DFT results

(001) intermetallic Nb2W surface in #69, 20.6 Å thick film by optB86b-vdW (remark: doubtful: it includes the strain energy of another functional's geometry) -> specific surface energy 2.44 J m⁻²
Mn2BiAs in P-6m2, (11-20) surface, 3.8 Å film by MACE-MPA-0 (machine-learned potential) -> specific surface energy 0.54 J m⁻²
(010) GeSi3C surface in #8, 7.1 Å thick film by r2SCAN (remark: doubtful: it includes the strain energy of another functional's geometry) -> specific surface energy 1.41 J m⁻²
(010) ordered NbAs0.5P0.5 surface in #44, 15.3 Å thick film by PBEsol -> specific surface energy 2.76 J m⁻²
(110) Ge2N2O surface in #44, 5.9 Å thick film by PET-MAD-S 1.6 (machine-learned potential) -> specific surface energy 1.70 J m⁻²
(010) intermetallic PtZnGa2Al2 surface in #160, 4.2 Å thick film by PW91 (remark: doubtful: it includes the strain energy of another functional's geometry) -> specific surface energy 0.91 J m⁻²
BaPtSi in P213, (001) surface, 9.9 Å film by PBEsol -> specific surface energy 1.12 J m⁻²
NbTaSi2 in Amm2, (010) surface, 4.9 Å film by PBE -> specific surface energy 2.09 J m⁻²
GaAl2N3 in P-3m1, (11-20) surface, 5.8 Å film by PBEsol+D3 (remark: doubtful: it includes the strain energy of another functional's geometry) -> specific surface energy 3.17 J m⁻²
TaWGeSi3 in Amm2, (010) surface, 6.9 Å film by MS2 (remark: doubtful: it includes the strain energy of another functional's geometry) -> specific surface energy 2.35 J m⁻²
IrNiGe2 (iridium nickel germanide) in #11, (010) surface, 7.2 Å thick film by PBE (remark: doubtful: it includes the strain energy of another functional's geometry) -> specific surface energy 1.51 J m⁻²
MgO in Fm-3m, (110) surface, 6.0 Å film by PBE -> specific surface energy 2.08 J m⁻² [experimental value: MgO (Fm-3m): mean surface energy = 1 J/m² (298 K, in vacuum or inert gas)]
(100) intermetallic FePd2Ni4 surface in #12, 8.5 Å thick film by PET-OMat-S (machine-learned potential) -> specific surface energy 2.02 J m⁻²
(11-20) intermetallic CoFe surface in #187, 5.0 Å thick film by PBE (remark: not the ground state) -> specific surface energy 2.07 J m⁻²
SrCa2F6 (strontium calcium fluoride) in #164, (10-10) surface, 13.6 Å thick film by PBEsol -> specific surface energy 0.73 J m⁻²
W2MoSi6 (tungsten molybdenum silicide) in #12, (100) surface, 11.8 Å thick film by PBEsol -> specific surface energy 2.76 J m⁻²